DFT results

[PBEsol] MnBe3 [Pm-3m]: shear modulus = 112 GPa, Young's modulus = 272 GPa